DFT (r2SCAN) gives K2TlAsCl6 (space group R3) (+0.8% isotropic strain within the (11-20) plane) a lowest optical phonon frequency at Γ (imaginary shown as negative) of 39.49 cm^-1. HISS+SOC gives Ca6ZrSe2S6 (space group Fm-3m) a lowest optical phonon frequency at Γ (imaginary shown as negative) of 101.1 cm^-1. hybrid DFT (HSE06) gives SnSi3CGe3 (space group P3m1) a lowest optical phonon frequency at Γ (imaginary shown as negative) of 62.53 cm^-1. DFT (PBEsol) predicts that wurtzite CdSe (space group P63mc) (-1.5% isotropic strain within the (0001) plane) has a lowest optical phonon frequency at Γ (imaginary shown as negative) of 31.70 cm^-1. r²SCAN+D3(BJ) predicts that SrOBr (space group C2/m) has a lowest optical phonon frequency at Γ (imaginary shown as negative) of 59.93 cm^-1. hybrid DFT (HSE06) gives NiAs-type NbS (space group P63/mmc) (under uniaxial strain of -1% in the [1-100] direction) a lowest optical phonon frequency at Γ (imaginary shown as negative) of 150.3 cm^-1. DFT (r2SCAN) predicts that Li2TlAsI6 (space group R-3) (under uniaxial strain of -1% in the [0001] direction) has a lowest optical phonon frequency at Γ (imaginary shown as negative) of 31.39 cm^-1, an average ε∞ of 5.333 and a n_avg (long-wavelength limit, mean over directions) of 2.309. DFT (r2SCAN) gives TaNb3P4O4 (space group Cm) a lowest optical phonon frequency at Γ (imaginary shown as negative) of -72.48 cm^-1. DFT (PBEsol) predicts that intermetallic VWIr2 (space group Cmmm) has a lowest optical phonon frequency at Γ (imaginary shown as negative) of 99.71 cm^-1, an electron-phonon coupling parameter of 0.558 and a 300 K electron mean free path of 5.893 nm. DFT (r2SCAN) predicts that Ta4Cr (space group R-3m) has a lowest optical phonon frequency at Γ (imaginary shown as negative) of 124.3 cm^-1. PET-OMat-S+D3(BJ) (machine-learned potential) predicts that InSiS3 (space group P-31m) has a lowest optical phonon frequency at Γ (imaginary shown as negative) of 51.81 cm^-1. PET-OMat-S (machine-learned potential) predicts that TiCoNiAl (space group F-43m) has a lowest optical phonon frequency at Γ (imaginary shown as negative) of 156.2 cm^-1. SG4 gives NaGaSe2S (space group Cm) a lowest optical phonon frequency at Γ (imaginary shown as negative) of -163.6 cm^-1. HSE06+D3(BJ) predicts that SO3 (space group P21/c) ([001]–[010] shear strain: +3%) has a lowest optical phonon frequency at Γ (imaginary shown as negative) of 40.37 cm^-1. vdW-DF2 predicts that LiI (lithium iodide) (space group P-3m1) (under uniaxial strain of -1% in the [1-100] direction) has a lowest optical phonon frequency at Γ (imaginary shown as negative) of 45.35 cm^-1. HISS predicts that alpha-SnS has a lowest optical phonon frequency at Γ (imaginary shown as negative) of 41.28 cm^-1.